Computed values

Formula	Symmetry	System	Method	Result
Pt8Al	I4/mmm	-	SevenNet-0 (machine-learned potential)	bulk modulus B 212 GPa
MgZn₃Se₄	P3m1	on the lattice of MgZn3S4	vdW-DF-cx	computed band gap E_g 2.20 eV
Ge₂N₂O	Cmc2₁	-0.75% uniaxial strain along [100]	HSE06	computed smallest valence-to-conduction band gap at the same k-point 4.671 eV; strain energy E_s 0.523 meV atom⁻¹; stress along the uniaxial loading direction (positive for tension) -1.339 GPa
Sc₆Sn₂O	P3̄m1	-	SevenNet-0 (machine-learned potential)	lowest zone-centre optic mode frequency (negative when imaginary) 61.56 cm^-1